{"formula": "SnBiSbTe4", "sg": "R3m, No. 160", "case": "Bi_Sb× defect, 28-atom supercell, referenced to the pure elements", "xc": "MACE-MPA-0 (machine-learned potential)", "remark": "doubtful: it includes the strain energy of another functional's geometry", "formation energy [eV]": -0.24}
{"formula": "boron subphosphide", "sg": "R-3m, No. 166", "case": "V_P× defect, 28-atom supercell, P-rich conditions", "xc": "PBE", "formation energy [eV]": 6.34}